First-principles data

Task: estimate the PBE0-D3(BJ)/SMD//B3LYP-D4 with no outer waters result for the aqueous equilibrium [Ge(OH)6]²⁻ + C7H6O3 ⇌ [Ge(C7H4O3)(OH)4]²⁻ + 2 H2O (ligand, in any protonation state: salicylate) (remark: not checked against measurements, and ωB97M-V/SMD's mean absolute error on binding constants is 9.3 log units).
Answer: log K value for the reaction at 25 °C 13.5

Task: estimate the DLPNO-CCSD(T)/CBS//B3LYP-D4 plus ωB97M-V/SMD solvation with no outer waters result for the equilibrium [Sb(OH)$_6$]⁻ + C$_3$H$_4$O$_4$ ⇌ [Sb(C$_3$H$_2$O$_4$)(OH)$_4$]⁻ + 2 H$_2$O in aqueous solution (ligand, in any protonation state: malonate) (remark: not checked against measurements, and ωB97M-V/SMD's mean absolute error on binding constants is 9.3 log units).
Answer: log K value for the reaction at 25 °C 6.1

Task: estimate the PBE0-D3(BJ)/SMD//B3LYP-D4 with no outer waters and a literature proton hydration energy result for the aqueous equilibrium [MoO(OH)3(H2O)] + NO3⁻ + H⁺ ⇌ [MoO(NO3)(OH)2(H2O)2] (ligand, in any protonation state: nitrate) (remark: not checked against measurements, and ωB97M-V/SMD's mean absolute error on binding constants is 9.3 log units).
Answer: log K value for the reaction at 25 °C -0.7

Q: What does r²SCAN-D4/SMD//B3LYP-D4 with 12 explicit outer waters give for the aqueous equilibrium [NbO(C2H4NO2)(OH)2(H2O)] + C2H5NO2 ⇌ [NbO(C2H4NO2)(C2H5NO2)(OH)2] + H2O (ligand, in any protonation state: glycinate) (remark: not checked against measurements, and ωB97M-V/SMD's mean absolute error on binding constants is 2.5 log units)?
A: The log K value for the reaction at 25 °C is 1.3.

Q: What does r²SCAN-D4/SMD//B3LYP-D4 with 12 explicit outer waters give for the reaction [Ta(C$_2$H$_3$O$_2$)(OH)$_5$]⁻ + C$_2$H$_4$O$_2$ ⇌ [TaO(C$_2$H$_3$O$_2$)$_2$(OH)$_2$(H$_2$O)]⁻ + H$_2$O in aqueous solution (ligand, in any protonation state: acetate) (remark: not checked against measurements, and ωB97M-V/SMD's mean absolute error on binding constants is 2.5 log units)?
A: The log K value for the reaction at 25 °C is 1.4.

Task: estimate the ωB97M-V/SMD//B3LYP-D4 with no outer waters result for the substitution step from [MoO(OH)$_3$(H$_2$O)] + C$_5$H$_8$O$_2$ to [MoO(C$_5$H$_7$O$_2$)(OH)$_2$(H$_2$O)] + H$_2$O in water (ligand, in any protonation state: acetylacetonate) (remark: not checked against measurements, and ωB97M-V/SMD's mean absolute error on binding constants is 9.3 log units).
Answer: log K value for the reaction at 25 °C 4.5 and standard reaction free energy ΔG° at 25 °C -25.8 kJ/mol

Task: estimate the r²SCAN-D4/SMD//B3LYP-D4 with 12 explicit outer waters result for the conversion of [Hf(OH)$_6$]²⁻ and C$_2$H$_6$O$_2$ to [Hf(C$_2$H$_5$O$_2$)(OH)$_5$]²⁻ and H$_2$O in the aqueous phase (ligand, in any protonation state: ethylene glycol) (remark: not checked against measurements, and ωB97M-V/SMD's mean absolute error on binding constants is 2.5 log units; a structure keeps a stray imaginary mode).
Answer: log K value for the reaction at 25 °C 1.7